Simulation summary

* Hf₅W₄ intermetallic (I4/mmm, No. 139): PET-MAD-S 1.6 (machine-learned potential) ΔHf 0.06 eV/atom
* Pd₂Cu₉Au₃ intermetallic (I4/mmm, No. 139): optPBE-vdW (remark: doubtful: it includes the strain energy of another functional's geometry) ΔHf 0.03 eV/atom
* Sn3P2Se6 (P-3): PET-OMAD-S (machine-learned potential) ΔHf -0.22 eV/atom
* TiNiSnS3 (P21/m), sheet, 1 layer: DFT-LDA (remark: doubtful: it includes the strain energy of another functional's geometry) ΔHf -0.84 eV/atom
* TiSnS3Se (P3m1): rev-vdW-DF2 ΔHf -0.89 eV/atom
* Ir₄Pt₂Al₃Co₃ intermetallic (I4/mmm, No. 139): r2SCAN-L (remark: doubtful: it includes the strain energy of another functional's geometry) ΔHf -0.44 eV/atom
* InGaTe5 (Cmc21): r2SCAN+D3(BJ) ΔHf -0.29 eV/atom
* Zr4Pt2Pd2Al3Ga (Imm2): SG4 (remark: doubtful: it includes the strain energy of another functional's geometry) ΔHf -0.85 eV/atom
* La₂Au₄CuGa₃ intermetallic (P4̄m2, No. 115): hybrid DFT (HSE06) ΔHf -0.67 eV/atom
* Ta3Nb4N7 (P3m1): MACE-MPA-0 (machine-learned potential) ΔHf -1.09 eV/atom
* Mg₃WRh₄ intermetallic (I4/mmm, No. 139): hybrid DFT (HSE06) (remark: doubtful: it includes the strain energy of another functional's geometry) ΔHf -0.59 eV/atom
* Ta6CrGa (Pm-3): DFT (PBEsol) ΔHf -0.04 eV/atom
* BaMg₆Al₂ intermetallic (P4/mmm, No. 123): DFT (r2SCAN) ΔHf -0.09 eV/atom
* Cd1 Mg3 S2 Se2 Te4 Zn4 (P1, No. 1): DFT (r2SCAN) ΔHf -0.91 eV/atom
* Cr₄Ru intermetallic (I4/m, No. 87): DFT (PBEsol) ΔHf 0.07 eV/atom
* Ba1 Ge1 N4 Sn1 Sr1 (I4̄, No. 82): MACE-MPA-0 (machine-learned potential) ΔHf -0.42 eV/atom
* Hf3 S2 Se1 Te3 (Cm, No. 8): rev-vdW-DF2 (remark: doubtful: it includes the strain energy of another functional's geometry) ΔHf -1.24 eV/atom
* NbFe4Pt5 (P4/mmm): hybrid DFT (HSE06) (remark: doubtful: it includes the strain energy of another functional's geometry) ΔHf -0.57 eV/atom
* Cl4 K1 O1 Os1 (C2/m, No. 12): DFT (r2SCAN) (remark: doubtful: it includes the strain energy of another functional's geometry) ΔHf -1.21 eV/atom
* Na4SnSe4 (P-421c): vdW-DF3-opt1 (remark: doubtful: it includes the strain energy of another functional's geometry) ΔHf -0.95 eV/atom
* Zr4TiO5 (C2/m): DFT (r2SCAN) ΔHf -2.73 eV/atom
* rubidium magnesium zinc selenide (Rb₂MgZn₂Se₄) (C2/m, No. 12): OFR2 (remark: doubtful: it includes the strain energy of another functional's geometry) ΔHf -1.08 eV/atom
* Rb2NiCl5 (I4mm): hybrid DFT (HSE06) ΔHf -1.47 eV/atom
* potassium lithium rhodium hydride (K₂LiRhH₆) (Fm3̄m, No. 225): mBEEF ΔHf -0.40 eV/atom